formula  symmetry  system  functional  result  experimental value
TiHfCN  P4/mmm  neutral N vacancy, under +0.5% of biaxial strain in the (001) plane (on the ordered crystal's own axes), 32-atom cell, from the pure elements  PBE  defect formation energy 3.46 eV  -
diamond cubic Si  -  (111) slab, H-terminated 9.4 Å slab  HSE06@PBE  electron affinity 3.41 eV  -
HfTiO4  P-421m, no. 113  -  LDA  lattice constant a 4.649 Å; lattice constant c 6.091 Å; density 7.326 g/cm³; mean distance to the nearest neighbour 1.951 Å; shortest distance between two atoms 1.928 Å  HfTiO4 (Pbcn): density 7.21 g/cm³
KNO3 phase IV  -  (010) slab, film thickness 10.6 Å  LDA  ionization energy 6.39 eV  -